Computed values

GGA-PBEsol predicts that substitutional Ba on the La site in hexagonal CuLa2Si3 [P-6m2] (site fraction 1/8) has a substitution energy of 1.59 eV.

rVV10 gives F substituting for S (next to 3 Hf) in HfSnS2Se2 [P3m1] (1 in 8) a substitution energy of -1.50 eV.

MACE-MPA-0 (machine-learned potential) predicts that substitutional Sc on the Sr site in tetragonal N2Sr2Zn [I4/mmm] (site fraction 1/10) has a substitution energy of -1.08 eV.

LAK gives a substitutional Si atom in diamond cubic Sn (site fraction 1/32) (remark: doubtful: it includes the strain energy of another functional's geometry) a substitution energy of 0.61 eV.

GGA-PBE predicts that S substituting for O (site 1 of 3) in BaAl5O9 [P63/mmc] (1 in 18) (remark: doubtful) has a substitution energy of 3.23 eV.

GGA-PBE gives substitutional Al on the Zn site in rhombohedral Mg4O5Zn [R-3m] (site fraction 1/4) a substitution energy of -0.95 eV.

GGA-PBEsol predicts that substitutional Pb on the As site in tetragonal AsNbSi [P4/nmm] (site fraction 1/8) has a substitution energy of 1.92 eV.

r²SCAN predicts that substitutional Cl on the C site in B1 CTa (site fraction 1/16) (remark: doubtful: it includes the strain energy of another functional's geometry) has a substitution energy of 2.78 eV.

GGA-PBE gives substitutional Se on the Sb site in InSb (site fraction 1/16) (remark: doubtful: it includes the strain energy of another functional's geometry) a substitution energy of -0.27 eV.

LDA predicts that Br substituting for S (site 1 of 2) in Ga2SeS [P3m1] (1 in 8) (remark: doubtful: it includes the strain energy of another functional's geometry) has a substitution energy of 1.01 eV.

PET-OMAD-S (machine-learned potential) predicts that substitutional Ga on the Al site (site 2 of 2) in monoclinic Al2In4N5P [Cm] (site fraction 1/4) has a substitution energy of 1.35 eV.

GGA-PBEsol gives W substituting for Nb in rhombohedral KNbO3 [R3m] (1 in 7) a substitution energy of 1.94 eV.

GGA-PBE gives substitutional Zn on the Tl site in rhombohedral InTl [R-3m] (site fraction 1/16) (remark: doubtful) a substitution energy of 0.33 eV.

MACE-MPA-0 (machine-learned potential) gives substitutional K on the Ba site in trigonal Ba3P [P-31m] (site fraction 1/18) a substitution energy of 0.46 eV.

LDA gives substitutional Sn on the Al site (site 2 of 3) in rhombohedral Al3As7Ga4 [R3m] (site fraction 1/9) (remark: doubtful: it includes the strain energy of another functional's geometry) a substitution energy of 1.80 eV.

PBE+D3(BJ) predicts that substitutional Cl on the S site in hexagonal MoS2Se2Ta [P-6m2] (site fraction 1/8) has a substitution energy of -0.47 eV.

PBE+D4 predicts that substitutional Al on the Si site in α-quartz O2Si (site fraction 1/9) (remark: doubtful: it includes the strain energy of another functional's geometry) has a substitution energy of 2.27 eV.

PET-OMat-S+D3(BJ) (machine-learned potential) predicts that substitutional As on the Se site in pyrite-type Se2Zn (site fraction 1/16) has a substitution energy of 0.82 eV.

optB88-vdW gives substitutional Bi on the Zr site in hexagonal NZr [P6_3/mmc] (site fraction 1/18) (remark: doubtful: it includes the strain energy of another functional's geometry) a substitution energy of 7.42 eV.

GGA-PBE predicts that substitutional Si on the Al site in WZ AlAs (site fraction 1/24) (remark: doubtful: it includes the strain energy of another functional's geometry) has a substitution energy of 1.97 eV.

r²SCAN predicts that substitutional Hg on the Sr site in rock-salt SrTe [Fm-3m] (site fraction 1/16) has a substitution energy of 4.88 eV.

SevenNet-l3i5 (machine-learned potential) predicts that C substituting for N (next to 3 Al and 1 Ta) in Al3Ta3N8 [R-3m] (1 in 16) has a substitution energy of 3.83 eV.

LDA predicts that substitutional W on the Ta site in tetragonal CN3Nb3Ta [P4mm] (site fraction 1/4) has a substitution energy of 1.99 eV.

PET-OMAD-S (machine-learned potential) gives substitutional In on the Sn site in trigonal Ge4SiSn [P3m1] (site fraction 1/4) a substitution energy of 0.33 eV.